{"formula": "hydrogen–cadmium neutral-atom pair in isolation", "case": "lowest electronic state found, head-on collision, vs. center-of-mass energy", "xc": "scalar-relativistic CCSD(T)", "remark": "not checked against measurements", "distance of closest approach (at 1 eV) [Å]": 1.301, "distance of closest approach (at 3 eV) [Å]": 1.169, "distance of closest approach (at 10 eV) [Å]": 0.958, "distance of closest approach (at 30 eV) [Å]": 0.737, "distance of closest approach (at 100 eV) [Å]": 0.517, "distance of closest approach (at 300 eV) [Å]": 0.3502}